Computed values

substrate-free Hf0.5Zr0.5O2 film with a thickness of 8 cation layers, cut parallel to the (011) plane of the polar Pca21 crystal, polarized along c, alternating planes of hafnium and zirconium, 1 oxygen per 37 Å² of each face exchanged one-to-one for NH; r2SCAN+rVV10 (remark: not checked against measurements; it may have no barrier to the lower form; only metastable); average bond distance in metal layer 1 counting from the positively polarised surface 2.089 angstrom; average bond distance in metal layer 2 counting from the positively polarised surface 2.143 angstrom; average bond distance in metal layer 3 counting from the positively polarised surface 2.122 angstrom; average bond distance in metal layer 4 counting from the positively polarised surface 2.114 angstrom; average bond distance in metal layer 5 counting from the positively polarised surface 2.121 angstrom; average bond distance in metal layer 6 counting from the positively polarised surface 2.144 angstrom
a free-standing (111) film of 4 cation layers cut from brookite (Pbca) TiO2, indexed on a 9.2 × 5.4 × 5.1 Å cell, with 7 H2O taken up on each face per 74 Å² cell; r2SCAN+rVV10 (remark: not checked against measurements); mean metal–ligand bond distance ⟨d⟩ in metal layer 1 numbered from the surface and averaged over the two faces 1.938 angstrom; mean metal–ligand bond distance ⟨d⟩ in metal layer 2 numbered from the surface and averaged over the two faces 1.943 angstrom